Computed values

elementary step CH₂C(C)O* + O* → CHC(C)O* + OH* on Mo(110)
functional: optB88-vdW//rev-vdW-DF2
remark: the same calculation in rev-vdW-DF2 missed its lab check
activation energy relative to the separately adsorbed reactants: 1.86 eV

the reaction CH2CNCH* + O* → CHCNCH* + OH* on Ir(111)
functional: rev-vdW-DF2
remark: this method missed its lab check
activation energy relative to the separately adsorbed reactants: 1.17 eV

reaction Ru(acac)* + H* → Ru* + Hacac* on Ru(10-15), Hacac: acetylacetone (enol), acac: acetylacetonate
functional: RPBE//rev-vdW-DF2
remark: the saddle is only one stage's, and another may be higher; DFT didn't follow the whole path
activation energy relative to the separately adsorbed reactants: 1.84 eV

elementary step CH₃CH* + O* → CH₃C* + OH* on Rh(211)
functional: r2SCAN+rVV10//rev-vdW-DF2
remark: the same calculation in rev-vdW-DF2 missed its lab check; the slab's lower magnetic state isn't used
activation energy relative to the separately adsorbed reactants: 1.13 eV